Simulation summary

I-copper tungsten sulfide, (001) slab by r2SCAN+rVV10 → E_vac − E_VBM (semilocal DFT) 5.84 eV, electron affinity (semilocal DFT) 4.23 eV
lead zirconium molybdenum sulfide PbZrMo₂S₆ (P6₃/mcm, hexagonal), (0001) slab by r²SCAN → E_vac − E_VBM (semilocal DFT) 3.92 eV, electron affinity (semilocal DFT) 3.26 eV
LiClO3 (C2/m), (001) surface by r2SCAN+rVV10 → E_vac − E_VBM (semilocal DFT) 7.12 eV, electron affinity (semilocal DFT) 1.17 eV
strontium lutetium tantalum oxide Sr₂LuTaO₆ (C2/m, monoclinic), (110) slab, against: SiC by r²SCAN → E_vac − E_VBM (semilocal DFT) 5.00 eV, electron affinity (semilocal DFT) 0.87 eV
AgSbF₈ (P-1, triclinic), (1-10) slab by r2SCAN+rVV10 → E_vac − E_VBM (semilocal DFT) 9.73 eV, electron affinity (semilocal DFT) 8.57 eV
half-Heusler CoHfSb (F-43m, cubic), (110) slab by r2SCAN+rVV10 → E_vac − E_VBM (semilocal DFT) 4.52 eV, electron affinity (semilocal DFT) 3.22 eV
PbSbO₃Cl (R-3, rhombohedral), (0001) slab by r2SCAN+rVV10 → E_vac − E_VBM (semilocal DFT) 7.78 eV, electron affinity (semilocal DFT) 4.52 eV
Cd(BF4)I (C2), (001) surface, atoms: as cut, against: CdTe by r2SCAN+rVV10 → E_vac − E_VBM (semilocal DFT) 7.33 eV, electron affinity (semilocal DFT) 4.16 eV
Sc2O2ICl (Pmmn), (001) surface by r2SCAN+rVV10 → E_vac − E_VBM (semilocal DFT) 6.28 eV, electron affinity (semilocal DFT) 3.99 eV
Zn₂P₂Se₃S₃ (R-3, rhombohedral), (0001) slab, against: water by r2SCAN+rVV10 → E_vac − E_VBM (semilocal DFT) 6.01 eV, electron affinity (semilocal DFT) 4.09 eV
VPbO₃Cl (Pca2₁, orthorhombic), (010) slab by r2SCAN+rVV10 → E_vac − E_VBM (semilocal DFT) 7.59 eV, electron affinity (semilocal DFT) 5.66 eV
InOBr (Pmmn), (001) surface by r2SCAN+rVV10 → E_vac − E_VBM (semilocal DFT) 7.51 eV, electron affinity (semilocal DFT) 4.82 eV
indium aluminum fluoride InAlF₆ (R-3, rhombohedral), (01-12) slab, against: InP by r2SCAN+rVV10 → E_vac − E_VBM (semilocal DFT) 11.29 eV, electron affinity (semilocal DFT) 5.05 eV
ScOI (R-3m), (0001) surface by r2SCAN+rVV10 → E_vac − E_VBM (semilocal DFT) 5.44 eV, electron affinity (semilocal DFT) 3.95 eV
2H-AlAuO₂, (10-10) slab, against: TiO2 by r²SCAN → E_vac − E_VBM (semilocal DFT) 5.16 eV, electron affinity (semilocal DFT) 4.17 eV
chalcopyrite cadmium silicon arsenide, (110) slab by r2SCAN+rVV10 → E_vac − E_VBM (semilocal DFT) 5.14 eV, electron affinity (semilocal DFT) 3.81 eV; vs lab value: CdSiAs2 (chalcopyrite, I-42d): electron affinity 3.85 eV
PbYCuS3 (Pnma), (001) surface, against: CdTe by r2SCAN+rVV10 → E_vac − E_VBM (semilocal DFT) 4.20 eV, electron affinity (semilocal DFT) 2.36 eV
IrPTe (Pbca, orthorhombic), (001) slab by r2SCAN+rVV10 → E_vac − E_VBM (semilocal DFT) 5.14 eV, electron affinity (semilocal DFT) 3.93 eV
thallium copper sulfide TlCu₃S₂ (P-3m1, trigonal), (0001) slab by r2SCAN+rVV10 → E_vac − E_VBM (semilocal DFT) 4.61 eV, electron affinity (semilocal DFT) 3.86 eV
Cu₂Tl₂GeS₄ (P2/c, monoclinic), (100) slab by r2SCAN+rVV10 → E_vac − E_VBM (semilocal DFT) 3.84 eV, electron affinity (semilocal DFT) 3.07 eV
2H-copper scandium oxide, (10-10) slab by r²SCAN → E_vac − E_VBM (semilocal DFT) 5.08 eV, electron affinity (semilocal DFT) 2.48 eV
HgMgGeS₄ (I-4, tetragonal), (110) slab, against: ZnO by r2SCAN+rVV10 → E_vac − E_VBM (semilocal DFT) 6.73 eV, electron affinity (semilocal DFT) 4.70 eV
Tl2CdO2Cl4 (C2/m), (001) surface by r2SCAN+rVV10 → E_vac − E_VBM (semilocal DFT) 7.83 eV, electron affinity (semilocal DFT) 6.10 eV
TlBiO2(NO3)2 (P2221), (010) surface by r2SCAN+rVV10 → E_vac − E_VBM (semilocal DFT) 8.55 eV, electron affinity (semilocal DFT) 6.75 eV